Ti(NMe2)4 adsorbed on a free monolayer of h-BN (molecular adsorption, coverage 0.74 nm⁻²) was studied in HSE06-D3//r²SCAN+rVV10 (remark: not checked against measurements), where its energy of adsorption, negative when adsorption is favorable equals -0.68 eV. Within rev-vdW-DF2, cyclo[C(CH3)CH2CH2CH2CH] adsorbed on Si-terminated PtSi(011) (axes b < a < c) (remark: this method missed its lab check) is found to have an Ead (negative = bound) of -1.78 eV and a formation energy with CH4(g) and H2(g) as reference states of 3.46 eV.